Computed values

Calculations on Al$_4$La in I4/mmm with r2SCAN yield a bulk modulus of 73 GPa. With r2SCAN, we obtain for Al$_4$RhNi$_{15}$ in P4/mmm a Ni 3d orbital occupancy per atom of 8.8, an E$_F$-referenced center of mass of the occupied Ni 3d partial DOS of -2.15 eV, a Rh 4d orbital occupancy per atom of 8.4, an E$_F$-referenced center of mass of the occupied Rh 4d partial DOS of -3.31 eV, an Al 3p orbital occupancy per atom of 2.4 and an E$_F$-referenced center of mass of the occupied Al 3p partial DOS of -4.37 eV.